{"compound": "monoclinic hafnium oxide", "space_group": "P21/c, monoclinic", "system": "(Zr_Hf–H_i) defect complex, charge 0, spin 1/2, about C1 symmetry, nucleus: Zr with 7 O at 2.14 to 2.25 Å and 1 H at 2.34 Å, part of the defect and with the most spin", "method": "DD-PBE0 on HSE06 geometries", "remark": "this charge is never the stable one", "∫(ρ↑ − ρ↓) dV over the atom's Voronoi cell [electrons]": 0.471}